Simulation summary

underdense amorphous InGaZnO4 of density 4.75 g/cm³, In atom (bonded to 4 O at 2.02 to 2.12 Å), defect-free, quenched sample 3 by r²SCAN with semicore states (remark: such values missed their lab check, which had only other elements; a learned potential made the glass; the sign means little, as η is near 1) -> quadrupole coupling C_Q of ¹¹⁵In 302 MHz
In2O3 in the amorphous phase, In atom (bonded to 6 O; 2.29 Å from the defect) at an O vacancy (charge +2; the missing O was bonded to 4 In; nearest metals In at 2.1 Å, In at 2.2 Å, In at 2.3 Å, In at 2.7 Å and In at 3.5 Å) by HSE06 on r²SCAN geometries (remark: such values missed their lab check, which had only other elements; a learned potential made the glass; the structure isn't a minimum in HSE06; includes a lasting rearrangement of the glass) -> quadrupole coupling C_Q of ¹¹⁵In -204 MHz